Relaxed structures from a DFT study of interstitial O near the interface of amorphous La2O3 on amorphous SiO2

They can include metastable forms and reference structures, such as a clean host or a free molecule. Learned potentials proposed many of the starting structures, and made any amorphous part.

A periodic cell (La36O125Si35, charge +2), relaxed in r2SCAN:
196
Lattice="11 0 0 0 11 0 0 0 26.0342" pbc="T T T"
Si 1.414 3.834 0.055
O 4.62 5.758 0.1
O 0.929 8.134 0.335
O 5.742 8.102 0.278
La 1.36 0.796 0.453
O 7.426 10.832 0.537
La 8.722 2.928 0.742
O 9.976 0.452 0.804
O 2.764 3.264 0.824
La 10.445 6.255 0.768
O 0.131 3.384 0.94
O 3.067 10.393 1.082
La 2.868 7.102 1.356
O 6.09 3.258 1.536
O 8.821 4.99 2.143
La 7.269 9.039 2.433
O 5.431 10.629 2.436
O 0.994 6.082 2.531
La 6.489 5.335 2.709
O 9.552 8.564 2.722
O 1.312 0.837 2.929
O 8.611 2.032 2.862
O 4.147 5.777 2.964
La 10.067 0.02 3.283
La 2.763 3.893 3.251
La 6.369 1.597 3.441
O 2.761 8.338 3.373
La 3.221 10.628 3.422
O 6.474 7.497 3.983
La 9.696 3.928 4.149
La 0.251 7.601 4.128
O 3.958 2.192 4.183
O 7.912 10.349 4.418
O 6.912 3.997 4.493
O 1.045 3.727 4.781
La 4.09 7.183 4.937
O 10.205 1.696 5.037
O 0.333 9.843 5.09
La 1.379 1.553 5.646
O 10.034 5.803 5.612
O 3.623 5.017 5.692
O 6.268 1.349 5.858
O 1.79 7.422 5.966
La 7.608 8.491 5.99
O 3.065 10.677 6.099
La 5.343 3.545 6.196
La 8.539 0.999 6.413
La 1.419 5.163 6.71
O 5.478 8.17 6.801
La 1.405 9.402 7.033
La 5.121 10.767 7.39
O 1.604 2.762 7.634
O 8.75 3.069 7.601
O 7.482 10.31 7.628
O 10.709 0.19 7.846
La 8.846 5.6 7.793
O 8.969 7.921 7.854
O 6.271 4.998 8.003
O 5.044 2.023 8.306
O 2.548 6.531 8.503
O 10.939 5.127 8.61
O 3.555 9.273 8.797
La 4.915 6.879 8.857
O 3.029 5.222 8.979
La 10.648 2.648 9.083
La 9.348 9.836 9.205
La 7.056 2.982 9.281
La 3.159 2.774 9.404
O 4.779 9.413 9.629
O 8.889 1.371 10.072
O 8.468 4.643 10.142
La 1.114 6.006 10.498
O 0.238 8.773 10.611
O 1.126 3.612 10.721
O 2.439 1.089 10.814
O 6.078 6.771 11.03
La 2.548 9.722 11.046
O 3.073 7.32 11.308
O 8.394 9.806 11.438
O 4.08 3.737 11.512
O 6.457 2.344 11.555
La 6.283 8.881 11.79
La 7.991 5.393 12.151
La 8.494 1.171 12.263
Si 5.324 3.137 12.389
O 4.646 10.482 12.468
La 1.924 2.569 12.58
O 10.581 6.274 12.648
La 10.198 8.779 12.746
La 4.155 6.082 12.821
O 10.986 1.438 13.076
O 5.951 4.441 13.109
O 8.811 3.392 13.23
O 1.847 5.036 13.175
O 1.459 9.721 13.196
O 4.55 2.058 13.383
O 8.079 7.657 13.352
Si 4.647 0.455 13.741
Si 0.497 5.636 13.841
O 5.609 7.727 13.889
O 9.452 10.688 14.062
Si 10.544 0.786 14.513
O 3.26 0.242 14.563
O 6.049 0.273 14.579
Si 7.053 7.747 14.626
Si 1.987 10.222 14.632
Si 9.392 3.505 14.73
O 10.679 4.521 14.702
O 0.902 6.865 14.886
O 0.797 0.109 15.324
O 9.87 2.058 15.313
O 3.456 6.341 15.411
O 7.296 9.125 15.443
O 2.47 8.904 15.451
O 8.198 4.077 15.674
O 7.361 6.552 15.67
Si 2.17 7.356 15.772
Si 6.642 10.516 15.911
O 5.577 4.742 16.15
Si 7.17 5.113 16.368
Si 4.169 5.389 16.595
O 7.748 0.402 16.688
O 3.05 4.273 16.941
O 5.382 10.254 16.887
O 2.027 7.275 17.382
O 0.924 2.862 17.747
O 4.431 6.38 17.845
Si 8.23 1.135 18.047
O 7.536 5.143 17.955
O 9.839 1.319 18.125
O 7.506 2.575 18.192
Si 2.339 3.504 18.182
Si 3.29 7.398 18.417
Si 5.142 9.859 18.434
O 3.87 8.883 18.508
O 3.382 2.358 18.63
Si 10.702 2.533 18.77
O 9.705 3.813 18.918
Si 8.082 3.928 18.885
O 6.494 9.136 19.013
O 4.799 0.198 19.276
O 7.813 0.32 19.37
O 1.943 4.515 19.394
Si 3.729 1.283 19.786
O 2.849 6.914 19.865
Si 7.574 9.865 19.992
O 0.321 2.159 20.231
O 9.026 9.169 20.225
O 2.384 0.516 20.252
O 7.546 4.059 20.405
Si 2.493 5.499 20.548
O 4.364 2.131 21.021
Si 1.062 0.982 21.076
O 3.833 4.792 21.104
O 0.342 8.188 21.201
O 0.002 10.779 21.17
Si 10.241 9.37 21.306
O 6.791 10.021 21.395
O 1.474 5.897 21.754
Si 4.367 3.496 21.881
Si 7.413 3.807 21.985
Si 1.336 7.452 22.252
O 2.871 8.045 22.276
O 5.845 3.811 22.424
O 1.614 1.494 22.518
O 8.01 2.364 22.467
O 8.101 5.017 22.794
O 9.542 9.338 22.756
Si 6.32 10.013 22.902
O 3.464 3.296 23.22
O 4.769 9.629 23.179
Si 3.876 8.3 23.494
O 6.422 0.488 23.566
Si 7.581 1.614 23.849
Si 2.446 2.113 23.762
O 0.809 7.73 23.758
O 7.185 8.956 23.77
O 4.909 7.118 23.871
Si 8.774 8.653 23.969
O 9.029 7.078 24.111
Si 8.317 5.621 24.271
O 8.845 0.842 24.535
O 1.345 2.864 24.721
O 3.382 1.248 24.766
O 0.971 10.293 24.761
O 6.994 2.643 24.923
O 3.034 8.598 24.866
Si 1.329 8.771 24.947
O 6.899 5.9 25.052
O 9.239 4.771 25.242
Si 5.568 6.804 25.347
O 9.213 9.298 25.386
La 4.898 3.493 25.646
O 1.491 5.405 25.848
Si 8.868 10.829 25.85
La 4.939 10.464 26.023

A periodic cell (La36O125Si35), relaxed in r2SCAN:
196
Lattice="11 0 0 0 11 0 0 0 26.0342" pbc="T T T"
O 4.558 5.765 0.02
Si 1.346 3.898 0.053
La 4.868 10.451 0.082
O 5.713 8.097 0.267
O 0.912 8.196 0.356
La 1.31 0.88 0.474
O 7.382 10.84 0.574
O 9.945 0.439 0.817
La 8.695 2.987 0.787
O 2.709 3.348 0.82
O 0.096 3.302 0.892
La 10.3 6.425 0.915
O 2.981 10.462 1.103
La 2.786 7.016 1.381
O 6.081 3.242 1.522
O 8.752 4.962 2.205
La 7.226 8.968 2.438
O 5.353 10.545 2.445
O 0.888 6.092 2.594
O 9.488 8.261 2.566
La 6.416 5.301 2.761
O 1.278 0.963 2.931
O 8.569 2.027 2.859
O 4.058 5.691 2.923
La 10.035 0.044 3.29
La 2.645 3.792 3.32
La 6.326 1.517 3.425
O 2.719 8.283 3.374
La 3.082 10.604 3.5
O 6.374 7.474 3.992
O 4.039 2.208 4.112
La 0.155 7.556 4.218
La 9.537 3.894 4.295
O 7.902 10.246 4.354
O 6.894 4.019 4.527
O 0.932 3.633 4.886
La 3.989 7.114 4.934
O 0.357 9.837 4.865
O 10.07 1.613 5.055
O 3.525 4.9 5.604
O 9.973 5.773 5.666
O 6.298 1.385 5.775
La 1.194 1.485 5.828
La 7.441 8.534 6.022
O 2.978 10.701 6.001
O 1.793 7.334 6.057
La 5.268 3.439 6.154
La 8.446 0.989 6.512
La 1.374 5.117 6.747
O 5.258 8.136 6.839
La 1.251 9.382 7.067
O 8.748 3.144 7.526
O 9.085 8.007 7.598
O 7.348 10.249 7.646
O 10.594 0.147 7.713
O 1.482 2.8 7.745
La 4.83 10.551 7.65
La 8.782 5.69 7.894
O 6.222 4.918 8.062
O 4.964 1.981 8.283
O 10.903 5.29 8.646
O 2.781 9.817 8.655
O 2.896 5.462 8.82
La 4.845 6.818 8.893
La 10.537 2.828 9.214
La 6.999 2.925 9.208
La 9.286 9.771 9.152
La 3.168 3.004 9.373
O 5.148 9.151 9.8
O 8.826 1.312 9.969
O 8.68 4.334 10.139
O 7.409 7.054 10.16
La 1.205 6.126 10.428
O 0.11 8.504 10.505
O 1.173 3.705 10.749
O 2.675 1.239 10.901
O 6.289 6.432 10.924
La 2.942 9.843 10.872
O 3.303 7.264 11.199
O 8.525 9.871 11.445
O 6.533 2.475 11.534
O 4.158 3.869 11.543
La 6.429 8.843 11.612
La 8.202 5.342 12.062
La 8.507 1.159 12.194
Si 5.417 3.256 12.392
O 4.995 10.635 12.379
La 2.023 2.584 12.572
O 10.703 6.246 12.646
La 10.3 8.765 12.643
La 4.177 6.091 12.89
O 0.002 1.486 12.966
O 1.598 9.703 13.041
O 6.047 4.547 13.13
O 8.863 3.379 13.254
O 1.96 5.034 13.31
O 8.218 7.59 13.35
O 4.676 2.159 13.397
Si 4.821 0.544 13.676
O 5.705 7.691 13.814
Si 0.573 5.641 13.877
O 9.528 10.71 14.021
O 3.396 0.225 14.399
Si 10.619 0.82 14.41
Si 2.097 10.239 14.465
O 6.144 0.391 14.636
Si 7.141 7.734 14.558
Si 9.451 3.509 14.74
O 10.709 4.561 14.74
O 0.952 6.893 14.914
O 0.935 0.171 15.152
O 9.984 2.068 15.293
O 3.521 6.414 15.444
O 2.529 8.954 15.378
O 7.335 9.14 15.363
O 8.248 4.073 15.696
O 7.409 6.582 15.679
Si 2.221 7.426 15.762
Si 6.716 10.521 15.89
O 5.619 4.782 16.177
Si 7.226 5.138 16.356
Si 4.221 5.448 16.615
O 7.827 0.364 16.719
O 5.454 10.239 16.872
O 3.087 4.343 16.956
O 2.075 7.377 17.376
O 0.962 2.908 17.736
O 4.466 6.43 17.877
Si 8.287 1.15 18.047
O 7.58 5.166 17.954
O 9.896 1.338 18.129
O 7.562 2.594 18.167
Si 2.366 3.566 18.182
Si 3.324 7.459 18.427
Si 5.189 9.905 18.423
O 3.914 8.938 18.537
O 3.403 2.417 18.631
Si 10.748 2.563 18.761
O 9.749 3.84 18.909
Si 8.126 3.946 18.874
O 6.528 9.194 19.042
O 4.837 0.267 19.229
O 7.859 0.381 19.395
O 1.948 4.571 19.392
Si 3.764 1.332 19.774
O 2.852 6.968 19.864
Si 7.589 9.938 20.026
O 0.37 2.191 20.221
O 2.429 0.552 20.25
O 9.029 9.222 20.26
O 7.603 4.065 20.399
Si 2.499 5.553 20.551
O 4.402 2.179 21.003
Si 1.103 1.015 21.077
O 3.84 4.835 21.092
O 0.313 8.214 21.227
O 0.043 10.811 21.165
Si 10.245 9.423 21.338
O 6.788 10.131 21.409
O 1.479 5.943 21.758
Si 4.392 3.543 21.87
Si 7.447 3.82 21.984
Si 1.319 7.493 22.278
O 2.842 8.109 22.271
O 5.873 3.874 22.381
O 1.639 1.539 22.513
O 8.006 2.362 22.463
O 8.157 5.003 22.805
O 9.539 9.429 22.781
Si 6.283 10.096 22.911
O 4.732 9.696 23.133
O 3.491 3.334 23.201
Si 3.849 8.373 23.488
O 6.367 0.563 23.584
Si 2.447 2.183 23.77
O 4.881 7.187 23.838
O 0.802 7.771 23.78
O 7.156 9.032 23.754
Si 7.558 1.657 23.869
O 8.981 7.133 24.02
Si 8.739 8.709 23.961
Si 8.309 5.669 24.272
O 8.793 0.845 24.554
O 1.342 2.978 24.673
O 3.358 1.321 24.788
O 0.941 10.344 24.755
O 7 2.727 24.907
O 3.019 8.667 24.864
O 6.859 5.944 24.986
Si 1.31 8.829 24.975
O 9.211 4.888 25.309
Si 5.523 6.823 25.313
O 9.161 9.309 25.399
La 4.861 3.484 25.695
O 1.362 5.475 25.908
Si 8.818 10.842 25.88

A periodic cell (La36O125Si35, charge +2), relaxed in r2SCAN:
196
Lattice="11 0 0 0 11 0 0 0 26.0342" pbc="T T T"
La 4.941 10.452 0
Si 1.391 3.859 0.078
O 4.585 5.764 0.065
O 5.739 8.095 0.278
O 0.937 8.171 0.335
La 1.366 0.818 0.457
O 7.43 10.832 0.551
La 8.739 2.944 0.737
O 9.985 0.441 0.802
O 2.76 3.304 0.828
La 10.394 6.359 0.824
O 0.137 3.332 0.964
O 3.07 10.41 1.091
La 2.843 7.091 1.363
O 6.078 3.252 1.535
O 8.807 4.993 2.151
La 7.288 9.01 2.426
O 5.435 10.592 2.433
O 0.956 6.106 2.561
La 6.484 5.318 2.715
O 9.585 8.458 2.673
O 8.612 2.026 2.848
O 4.141 5.779 2.941
O 1.317 0.826 2.953
La 10.078 0.007 3.267
La 2.768 3.891 3.263
La 6.376 1.574 3.403
O 2.733 8.331 3.41
La 3.229 10.62 3.434
O 6.477 7.482 3.978
La 9.697 3.941 4.141
O 3.988 2.196 4.156
La 0.254 7.593 4.189
O 7.934 10.315 4.377
O 6.933 3.982 4.499
O 1.044 3.737 4.805
La 4.103 7.175 4.937
O 10.206 1.699 4.99
O 0.287 9.82 5.11
La 1.356 1.553 5.649
O 3.632 4.987 5.641
O 10.012 5.831 5.611
O 6.249 1.306 5.825
La 7.579 8.473 5.996
O 1.871 7.412 6.12
O 3.064 10.715 6.112
La 5.339 3.5 6.162
La 8.541 1.002 6.366
La 1.457 5.15 6.731
O 5.468 8.142 6.778
La 1.391 9.434 7.079
La 5.114 10.764 7.384
O 1.604 2.784 7.628
O 8.74 3.061 7.578
O 7.499 10.331 7.635
O 10.617 0.308 7.799
La 8.833 5.594 7.789
O 8.886 7.91 7.889
O 6.202 4.933 8.041
O 5.036 2.002 8.286
O 10.931 5.166 8.581
O 3.615 9.185 8.798
O 2.924 5.39 8.864
La 4.816 6.76 8.888
La 10.635 2.631 9.053
La 9.326 9.849 9.153
La 3.19 2.942 9.343
La 7.049 2.949 9.26
O 0.787 8.796 9.429
O 4.835 9.365 9.619
O 8.893 1.347 10.09
O 8.477 4.606 10.12
La 1.161 5.993 10.425
O 1.141 3.624 10.674
O 0.125 8.519 10.7
O 2.469 1.11 10.773
O 6.073 6.706 11.039
La 2.637 9.764 10.98
O 3.125 7.331 11.208
O 4.097 3.778 11.51
O 8.438 9.774 11.468
O 6.485 2.4 11.56
La 6.302 8.837 11.731
La 8 5.357 12.126
La 8.489 1.167 12.266
Si 5.334 3.168 12.392
O 4.72 10.5 12.41
La 1.934 2.553 12.518
O 10.536 6.272 12.666
La 4.153 6.091 12.797
La 10.119 8.759 12.881
O 10.979 1.43 13.063
O 5.943 4.46 13.144
O 1.84 5.052 13.125
O 1.443 9.706 13.134
O 8.817 3.38 13.241
O 4.555 2.062 13.349
O 8.049 7.635 13.373
Si 4.673 0.458 13.695
Si 0.494 5.631 13.818
O 5.574 7.758 13.866
O 9.458 10.685 14.099
O 3.268 0.219 14.476
Si 10.561 0.794 14.511
O 6.049 0.291 14.574
Si 7.002 7.751 14.63
Si 1.995 10.204 14.563
Si 9.407 3.509 14.735
O 10.707 4.506 14.697
O 0.904 6.863 14.864
O 0.823 0.095 15.287
O 9.889 2.06 15.318
O 3.459 6.323 15.395
O 2.488 8.89 15.383
O 7.274 9.133 15.433
O 8.217 4.108 15.672
O 7.294 6.565 15.686
Si 2.18 7.351 15.742
Si 6.634 10.531 15.908
O 5.572 4.712 16.167
Si 7.159 5.113 16.372
Si 4.167 5.379 16.59
O 7.748 0.414 16.677
O 3.039 4.278 16.945
O 5.381 10.275 16.892
O 2.031 7.297 17.351
O 0.916 2.869 17.748
O 4.428 6.387 17.828
Si 8.226 1.147 18.04
O 7.532 5.152 17.958
O 9.835 1.327 18.124
O 7.503 2.587 18.184
Si 2.332 3.507 18.186
Si 3.287 7.408 18.398
Si 5.138 9.872 18.438
O 3.869 8.891 18.496
O 3.373 2.357 18.627
Si 10.696 2.541 18.772
O 9.7 3.822 18.92
Si 8.078 3.937 18.889
O 6.487 9.147 19.023
O 4.79 0.205 19.286
O 7.802 0.333 19.359
O 1.94 4.514 19.402
Si 3.723 1.294 19.793
O 2.833 6.923 19.842
Si 7.57 9.883 19.994
O 0.314 2.169 20.233
O 9.023 9.188 20.223
O 2.38 0.53 20.271
O 7.544 4.066 20.41
Si 2.49 5.514 20.544
O 4.359 2.155 21.018
Si 1.055 1 21.088
O 3.838 4.818 21.1
O 0.336 8.204 21.201
O 10.997 10.796 21.181
Si 10.236 9.386 21.309
O 6.797 10.056 21.399
O 1.472 5.915 21.75
Si 4.364 3.519 21.879
Si 7.412 3.81 21.991
Si 1.333 7.47 22.25
O 2.87 8.059 22.266
O 5.843 3.825 22.426
O 1.599 1.525 22.528
O 8.004 2.362 22.465
O 8.111 5.006 22.811
O 9.532 9.351 22.755
Si 6.312 10.038 22.902
O 3.455 3.325 23.215
O 4.76 9.651 23.161
Si 3.876 8.318 23.483
O 6.408 0.507 23.579
Si 2.433 2.151 23.769
O 0.811 7.753 23.757
O 7.175 8.981 23.773
Si 7.578 1.625 23.855
O 4.914 7.141 23.856
Si 8.761 8.665 23.965
O 9.01 7.091 24.099
Si 8.316 5.629 24.284
O 8.838 0.845 24.539
O 1.337 2.91 24.726
O 3.371 1.286 24.773
O 0.979 10.32 24.755
O 7.006 2.666 24.924
O 3.039 8.617 24.858
Si 1.334 8.797 24.943
O 6.887 5.9 25.051
O 9.245 4.813 25.276
Si 5.554 6.807 25.337
O 9.208 9.299 25.386
La 4.889 3.495 25.642
O 1.432 5.435 25.901
Si 8.868 10.831 25.853

A periodic cell (La36O125Si35, charge +1, net moment 1 μB), relaxed in r2SCAN:
196
Lattice="11 0 0 0 11 0 0 0 26.0342" pbc="T T T"
O 4.562 5.758 0.035
La 4.901 10.44 0.033
Si 1.361 3.872 0.087
O 5.724 8.087 0.269
O 0.933 8.182 0.348
La 1.337 0.836 0.474
O 7.403 10.827 0.555
La 8.715 2.958 0.74
O 9.966 0.423 0.801
O 2.736 3.324 0.833
La 10.34 6.412 0.879
O 0.119 3.299 0.959
O 3.031 10.437 1.105
La 2.812 7.036 1.386
O 6.088 3.237 1.517
O 8.772 4.987 2.157
La 7.254 8.968 2.41
O 5.399 10.541 2.424
O 0.905 6.096 2.587
O 9.551 8.374 2.63
O 8.6 2.02 2.816
La 6.458 5.279 2.753
O 4.106 5.729 2.931
O 1.287 0.842 2.956
La 10.044 -0.001 3.27
La 2.732 3.812 3.304
La 6.361 1.519 3.397
O 2.729 8.303 3.417
La 3.184 10.624 3.471
O 4.037 2.142 4.047
O 6.441 7.453 3.969
La 9.674 3.917 4.149
La 0.229 7.585 4.224
O 7.901 10.301 4.324
O 6.949 3.954 4.523
O 1.003 3.649 4.842
La 4.072 7.134 4.94
O 10.105 1.664 4.984
O 0.282 9.816 5.079
O 3.603 4.911 5.599
O 10.018 5.794 5.615
O 6.197 1.294 5.795
La 1.218 1.456 5.758
La 7.543 8.493 5.98
O 1.849 7.363 6.116
O 3 10.721 6.111
La 5.338 3.469 6.178
La 8.445 1.036 6.386
La 1.444 5.096 6.727
O 5.419 8.166 6.76
La 1.387 9.363 7.143
La 5.025 10.648 7.488
O 8.709 3.094 7.573
O 7.449 10.304 7.58
O 10.602 0.379 7.738
O 1.594 2.766 7.667
La 8.835 5.619 7.793
O 8.956 7.946 7.785
O 6.205 4.947 8.038
O 5.052 1.99 8.296
O 10.931 5.148 8.578
O 3.279 9.204 8.61
O 2.909 5.391 8.85
La 4.759 6.871 8.948
La 10.607 2.641 9.054
La 9.273 9.878 9.13
La 3.215 2.955 9.339
La 7.02 3.006 9.27
O 0.61 9.27 9.709
O 5.149 9.302 9.756
O 8.848 1.351 10.054
O 8.512 4.62 10.133
La 1.184 5.931 10.442
O 10.971 8.243 10.56
O 1.146 3.571 10.68
O 2.621 1.147 10.802
La 2.847 9.802 10.886
O 6.093 6.665 11.081
O 3.172 7.302 11.134
O 4.127 3.803 11.526
O 8.512 9.803 11.462
O 6.513 2.439 11.582
La 6.371 8.852 11.716
La 8.018 5.364 12.135
La 8.503 1.173 12.242
Si 5.358 3.193 12.416
O 4.823 10.531 12.426
La 1.981 2.534 12.521
O 10.558 6.258 12.661
La 4.205 6.114 12.768
La 10.171 8.757 12.827
O 10.996 1.431 13.034
O 1.506 9.689 13.045
O 1.864 5.048 13.111
O 5.963 4.475 13.188
O 8.836 3.377 13.254
O 4.589 2.085 13.378
O 8.114 7.639 13.397
Si 4.719 0.48 13.705
Si 0.52 5.621 13.808
O 5.619 7.746 13.884
O 9.463 10.694 14.074
O 3.291 0.218 14.441
Si 10.58 0.786 14.476
Si 2.029 10.185 14.484
O 6.074 0.327 14.617
Si 7.048 7.753 14.634
Si 9.441 3.5 14.739
O 10.738 4.501 14.7
O 0.933 6.852 14.855
O 0.848 0.056 15.221
O 9.938 2.052 15.315
O 2.527 8.879 15.321
O 3.49 6.316 15.391
O 7.295 9.137 15.45
O 8.259 4.098 15.694
O 7.343 6.567 15.697
Si 2.213 7.351 15.715
Si 6.661 10.535 15.922
O 5.609 4.717 16.185
Si 7.199 5.116 16.375
Si 4.199 5.385 16.589
O 7.78 0.406 16.699
O 5.403 10.285 16.907
O 3.071 4.282 16.952
O 2.058 7.324 17.327
O 0.935 2.876 17.746
O 4.444 6.397 17.829
O 7.563 5.16 17.965
Si 8.25 1.151 18.052
O 9.859 1.331 18.138
O 7.529 2.594 18.188
Si 2.351 3.514 18.185
Si 3.3 7.418 18.388
Si 5.153 9.881 18.447
O 3.885 8.899 18.506
O 3.382 2.357 18.631
Si 10.72 2.549 18.775
O 9.725 3.829 18.925
Si 8.102 3.943 18.893
O 6.501 9.158 19.034
O 4.802 0.212 19.298
O 7.818 0.349 19.376
O 1.95 4.521 19.398
Si 3.732 1.3 19.802
O 2.828 6.932 19.827
Si 7.576 9.9 20.008
O 0.338 2.18 20.236
O 9.025 9.199 20.236
O 2.393 0.532 20.282
O 7.567 4.068 20.412
Si 2.49 5.527 20.54
O 4.364 2.169 21.02
Si 1.067 1.007 21.097
O 3.837 4.833 21.099
O 0.323 8.211 21.214
O 0.005 10.805 21.18
Si 10.235 9.402 21.323
O 6.795 10.079 21.405
O 1.467 5.925 21.742
Si 4.366 3.535 21.882
Si 7.42 3.806 21.993
Si 1.324 7.475 22.26
O 2.857 8.067 22.262
O 5.848 3.843 22.411
O 1.601 1.535 22.535
O 7.994 2.349 22.456
O 8.13 4.988 22.817
O 9.527 9.385 22.766
Si 6.293 10.056 22.904
O 4.742 9.662 23.138
O 3.454 3.338 23.212
Si 3.864 8.332 23.479
O 6.38 0.524 23.579
Si 2.427 2.172 23.779
O 4.902 7.154 23.841
O 0.809 7.756 23.767
O 7.159 8.998 23.767
Si 7.562 1.628 23.855
O 8.991 7.103 24.046
Si 8.744 8.678 23.96
Si 8.314 5.641 24.282
O 8.811 0.833 24.539
O 1.328 2.942 24.717
O 3.359 1.308 24.783
O 0.967 10.325 24.755
O 7 2.688 24.905
O 3.034 8.633 24.856
O 6.876 5.915 25.027
Si 1.328 8.806 24.958
O 9.24 4.853 25.295
Si 5.537 6.805 25.323
O 9.181 9.29 25.391
La 4.872 3.481 25.669
O 1.384 5.45 25.927
Si 8.841 10.825 25.86

A periodic cell (La36O125Si35, charge -2), relaxed in r2SCAN:
196
Lattice="11 0 0 0 11 0 0 0 26.0342" pbc="T T T"
O 4.577 5.75 0
Si 1.367 3.895 0.064
La 4.86 10.464 0.115
O 5.687 8.103 0.247
O 0.932 8.194 0.362
La 1.299 0.885 0.504
O 7.375 10.826 0.545
O 9.938 0.426 0.823
O 2.711 3.308 0.836
La 8.709 3.004 0.852
O 0.105 3.297 0.875
La 10.321 6.413 0.995
O 2.973 10.489 1.112
La 2.82 7.021 1.437
O 6.112 3.214 1.519
O 8.767 4.924 2.267
La 7.191 8.944 2.435
O 5.361 10.569 2.43
O 9.428 8.179 2.525
O 0.918 6.17 2.656
La 6.415 5.293 2.769
O 1.258 0.961 2.921
O 8.573 1.996 2.878
O 4.045 5.61 2.918
La 10.034 0.013 3.321
O 3.017 8.321 3.332
La 2.599 3.747 3.391
La 6.357 1.491 3.48
La 3.082 10.618 3.547
O 6.386 7.428 3.975
O 4.049 2.156 4.147
La 10.954 7.462 4.335
O 7.883 10.151 4.343
La 9.392 3.786 4.527
O 6.819 4.013 4.519
O 0.366 9.754 4.797
O 0.855 3.593 4.926
La 3.994 7.063 4.971
O 10.012 1.502 5.102
O 3.483 4.806 5.584
O 9.883 5.755 5.673
O 6.475 1.438 5.784
La 1.163 1.411 5.923
O 1.764 7.263 5.968
La 7.475 8.47 6
O 2.933 10.675 6.027
La 5.243 3.382 6.171
La 8.534 0.867 6.711
La 1.369 5.074 6.763
O 5.274 8.081 6.81
La 1.135 9.272 7.077
O 9.487 8.157 7.287
O 8.808 3.157 7.43
O 10.76 0.227 7.647
O 7.328 10.071 7.658
La 4.795 10.384 7.699
O 1.5 2.807 7.755
O 6.221 4.928 8.102
La 8.815 5.862 8.074
O 4.946 1.93 8.235
O 10.916 5.302 8.646
O 2.774 9.512 8.604
O 2.877 5.395 8.83
La 4.783 6.77 9.024
La 7.005 2.918 9.118
La 10.536 2.825 9.18
La 9.283 9.459 9.247
La 3.183 2.955 9.374
O 8.791 1.317 9.842
O 5.162 9.103 9.76
O 8.658 4.309 10.065
O 8.43 7.356 10.051
La 1.183 6.087 10.478
O 0.298 8.73 10.547
O 1.158 3.675 10.739
La 2.765 9.731 10.848
O 2.622 1.185 10.858
O 5.917 6.496 11.142
O 3.122 7.269 11.165
O 6.499 2.446 11.445
O 4.125 3.812 11.534
La 6.478 8.781 11.544
O 8.536 9.964 11.498
La 8.063 5.539 11.839
La 8.531 1.232 12.101
Si 5.407 3.207 12.359
O 4.926 10.498 12.384
La 2.031 2.566 12.544
O 10.725 6.316 12.628
La 10.278 8.804 12.653
La 4.267 6.101 12.799
O 10.982 1.503 12.925
O 1.562 9.718 13.1
O 8.848 3.499 13.156
O 6.028 4.457 13.15
O 4.673 2.07 13.326
O 1.94 5.021 13.283
O 8.226 7.619 13.385
Si 4.802 0.462 13.636
Si 0.574 5.666 13.847
O 5.704 7.746 13.867
O 9.521 10.74 14.041
O 3.4 0.214 14.437
Si 10.596 0.871 14.382
Si 2.071 10.277 14.503
O 6.136 0.348 14.6
Si 9.414 3.585 14.645
Si 7.143 7.766 14.579
O 10.68 4.623 14.725
O 0.965 6.903 14.911
O 0.928 0.267 15.151
O 9.943 2.139 15.219
O 3.531 6.457 15.447
O 7.378 9.147 15.425
O 2.47 9.002 15.453
O 8.229 4.094 15.666
O 7.401 6.616 15.714
Si 2.217 7.447 15.76
Si 6.724 10.533 15.87
O 5.617 4.796 16.182
Si 7.224 5.156 16.339
Si 4.225 5.482 16.597
O 7.816 0.412 16.694
O 5.467 10.264 16.873
O 3.092 4.374 16.951
O 2.076 7.371 17.384
O 0.979 2.924 17.733
O 7.585 5.176 17.946
O 4.477 6.444 17.88
Si 8.293 1.174 18.021
O 9.903 1.364 18.101
O 7.566 2.611 18.177
Si 2.38 3.591 18.171
Si 3.33 7.47 18.419
Si 5.197 9.919 18.415
O 3.92 8.951 18.534
O 3.42 2.44 18.62
Si 10.755 2.582 18.743
O 9.761 3.86 18.897
Si 8.135 3.967 18.867
O 6.529 9.207 19.051
O 4.843 0.28 19.227
O 7.883 0.388 19.367
O 1.961 4.584 19.395
Si 3.777 1.355 19.762
O 2.867 6.983 19.864
Si 7.601 9.958 20.017
O 2.436 0.582 20.236
O 0.365 2.202 20.209
O 9.038 9.234 20.252
O 7.632 4.081 20.401
Si 2.515 5.57 20.55
O 4.419 2.199 20.99
Si 1.11 1.035 21.068
O 3.854 4.851 21.09
O 0.062 10.818 21.145
O 0.314 8.221 21.227
Si 10.255 9.438 21.333
O 6.813 10.174 21.403
O 1.491 5.957 21.754
Si 4.408 3.558 21.868
Si 7.469 3.823 21.986
Si 1.326 7.507 22.281
O 2.842 8.133 22.259
O 5.891 3.891 22.364
O 1.643 1.559 22.502
O 8.013 2.359 22.458
O 8.188 4.992 22.815
O 9.548 9.463 22.771
Si 6.295 10.116 22.904
O 4.744 9.704 23.091
O 3.504 3.339 23.188
Si 3.853 8.396 23.478
O 6.371 0.578 23.584
O 7.167 9.038 23.729
Si 2.458 2.193 23.769
O 4.867 7.195 23.821
O 0.814 7.778 23.781
Si 7.569 1.667 23.879
O 8.999 7.145 23.949
Si 8.751 8.719 23.943
Si 8.33 5.692 24.273
O 8.802 0.84 24.545
O 1.363 3.002 24.663
O 3.367 1.32 24.771
O 3.027 8.702 24.848
O 0.934 10.347 24.755
O 7.015 2.747 24.903
O 6.875 5.996 24.952
Si 1.317 8.838 24.987
O 9.214 4.93 25.334
Si 5.518 6.828 25.296
O 9.167 9.308 25.382
La 4.865 3.46 25.748
O 1.396 5.47 25.945
Si 8.819 10.839 25.877
